- V2PdAuS4 [P-3m1]: LDA density of states within about 0.2 eV of the Fermi level 0.438 states/eV per atom
- α-ThSi2-type Ge2La: LDA density of states within about 0.2 eV of the Fermi level 0.401 states/eV per atom
- monoclinic HfSe2TaTe2 [P2/m, #10]: HSE06+D3(BJ) density of states within about 0.2 eV of the Fermi level 0.339 states/eV per atom
- tetragonal Al3Au4 [I4/mmm, #139]: r2SCAN density of states within about 0.2 eV of the Fermi level 0.146 states/eV per atom
- tetragonal Cu4Si [I4/m, #87], +1.5% [001] uniaxial strain: r²SCAN+rVV10 density of states within about 0.2 eV of the Fermi level 0.250 states/eV per atom, energy relative to the unstrained cell 0.916 meV/atom, uniaxial stress, positive in tension 1.786 GPa
- α-VIr [Cmmm]: HSE06 density of states within about 0.2 eV of the Fermi level 0.145 states/eV per atom
- cubic GaLi2Rh [F-43m, #216]: rSCAN density of states within about 0.2 eV of the Fermi level 0.316 states/eV per atom, mean Fermi velocity 8.104 10⁵ m/s
- hexagonal HfN [P-62m, #189]: WC density of states within about 0.2 eV of the Fermi level 0.631 states/eV per atom
- Ga5N2P2As [R3m]: HSE06 density of states within about 0.2 eV of the Fermi level 0.044 states/eV per atom
- orthorhombic AgInSnTi [Pmmm, #47], with the lattice vectors of ZrAgInSn: PBEsol density of states within about 0.2 eV of the Fermi level 0.551 states/eV per atom, mean Fermi velocity 4.215 10⁵ m/s, Drude plasma energy (mean over directions) 4.388 eV, resistivity times mean free path, ρλ (mean over directions) 14.78 10⁻¹⁶ Ω m²
- rhombohedral Al3Nb2Ni [R-3m, #166]: LDA density of states within about 0.2 eV of the Fermi level 0.620 states/eV per atom
- hexagonal AsNTi3 [P6_3/mmc, #194]: HSE06 density of states within about 0.2 eV of the Fermi level 0.775 states/eV per atom
- CoIrGe2 [Pmn21], +2% uniaxial strain along [010]: MS-PBEl density of states within about 0.2 eV of the Fermi level 0.670 states/eV per atom
- trigonal In3Rh2 [P-3m1, #164], -1.6% [0001] uniaxial strain: r2SCAN density of states within about 0.2 eV of the Fermi level 0.623 states/eV per atom, energy relative to the unstrained cell 3.095 meV/atom, uniaxial stress, positive in tension -3.394 GPa
- monoclinic BaLaN4 [C2, #5]: r²SCAN+SOC density of states within about 0.2 eV of the Fermi level 0.536 states/eV per atom
- orthorhombic AsNbSb2Ta2 [Amm2, #38]: r2SCAN density of states within about 0.2 eV of the Fermi level 0.186 states/eV per atom
- 1T-Se2Ta, under uniaxial strain of +1.6% in the [11-20] direction, other dimensions fixed: HSE06+D3(BJ) density of states within about 0.2 eV of the Fermi level 0.398 states/eV per atom, mean Fermi velocity 6.737 10⁵ m/s, energy relative to the unstrained cell 2.830 meV/atom, uniaxial stress, positive in tension 2.759 GPa
- tetragonal NiP2Y [I-4m2, #119]: HSE06 density of states within about 0.2 eV of the Fermi level 0.247 states/eV per atom, mean Fermi velocity 7.705 10⁵ m/s, shear modulus (Hill average) 88.50 GPa, Young's modulus (Hill average) 215.8 GPa, elastic constant C11 225.3 GPa, elastic constant C12 85.07 GPa
- hexagonal Cu2Ni3Y [P6/mmm, #191], (0001) in-plane biaxial strain of +1.5%: LDA density of states within about 0.2 eV of the Fermi level 0.707 states/eV per atom
- hexagonal InMg2N [P6_3/mmc, #194]: PBEsol density of states within about 0.2 eV of the Fermi level 0.280 states/eV per atom, shear modulus (Hill average) 24.21 GPa, Young's modulus (Hill average) 64.48 GPa, elastic constant C11 168.4 GPa, elastic constant C12 46.94 GPa, elastic constant C13 16.94 GPa
- cubic Ir4MgY [F-43m, #216]: r²SCAN+rVV10 density of states within about 0.2 eV of the Fermi level 0.866 states/eV per atom
- cubic Ni5Ta [F-43m, #216]: HSEsol density of states within about 0.2 eV of the Fermi level 0.421 states/eV per atom
- hexagonal Cu5Si [P-62m, #189]: MN12-SX density of states within about 0.2 eV of the Fermi level 0.237 states/eV per atom
- orthorhombic RhRu7 [Cmm2, #35]: HSE06 density of states within about 0.2 eV of the Fermi level 0.693 states/eV per atom